monoclinic In$_2$Ga$_4$PAs$_5$ (Cm), $\mathrm{v_{As}}^{0}$ center (site 5 of 5), 36 atoms per supercell | HSE06 hybrid DFT | computed maximum gap around the Fermi energy: 0.668 eV | computed occupied-unoccupied gap: 0.000 eV